According to rev-vdW-DF2, cubic CZr2 has a net magnetization of 0.0 μB/atom.

According to HSE, BaC2O6Sr (space group R3m, #160) has a calculated direct gap Eg^dir of 6.36 eV.

At the r2SCAN+rVV10 level, Se2SnTl2 (space group P-3m1, #164) shows a net magnetization of 0.0 μB/atom.

According to r²SCAN, NaPRh (space group P4/nmm, #129) (spin-paired calculation) has a G of 34 GPa and a Young's modulus E of 87 GPa.